Simulation summary

I41/a AgTcO4(001) on Pbca HfO2(010)
functional: r2SCAN+rVV10 with HSE06 band edges
hole barrier from AgTcO4 into HfO2: 0.381 eV
electron barrier from HfO2 into AgTcO4: -3.11 eV

P-3m1 MgBr2(0001) on P-3m1 Sm2O2S(0001)
functional: r2SCAN+rVV10 with HSE06 band edges
remark: 4f levels left out
hole barrier from MgBr2 into Sm2O2S: -2.63 eV
electron barrier from Sm2O2S into MgBr2: -1.10 eV

LiF (100)/SrCN2 (01-12) heterojunction
functional: r2SCAN+rVV10 with HSE06 band edges
hole barrier from LiF into SrCN2: -4.37 eV
electron barrier from SrCN2 into LiF: 3.07 eV

F-43m CdS(110) on Pbcn MgTe2O5(001)
functional: r2SCAN+rVV10 with HSE06 band edges
hole barrier from CdS into MgTe2O5: -0.613 eV
electron barrier from MgTe2O5 into CdS: -1.77 eV

Si2N2O (010)/CaPtF6 (01-12) heterojunction
functional: r2SCAN+rVV10 with HSE06 band edges
hole barrier from Si2N2O into CaPtF6: 0.452 eV
electron barrier from CaPtF6 into Si2N2O: 2.46 eV

Pm-3m KMgF3(100) on Ibam SiS2(110), fit 2
functional: r2SCAN+rVV10 with HSE06 band edges
hole barrier from KMgF3 into SiS2: -2.50 eV
electron barrier from SiS2 into KMgF3: 3.42 eV

TiO2 (100) [P4_2/mnm]/cubic SrZrO3 (100) heterojunction
functional: r2SCAN+rVV10 with HSE06 band edges
hole barrier from TiO2 into SrZrO3: 0.200 eV
electron barrier from SrZrO3 into TiO2: -1.27 eV

NaCl (100)/CuAlTe2 (001) heterojunction
functional: r2SCAN+rVV10 with HSE06 band edges
hole barrier from NaCl into CuAlTe2: -1.71 eV
electron barrier from CuAlTe2 into NaCl: 2.87 eV